Simulation summary

tetragonal Ni3Sb in I4/mmm, #139, (100) surface plane, 5.5 Å slab
functional: hybrid DFT (HSE06)
calculated electronic band gap: 0.00 eV

tetragonal Y2Ni2Sn in P4/mbm, #127, (100) surface plane, 3.6 Å slab
functional: DFT (PBEsol)
calculated electronic band gap: 0.00 eV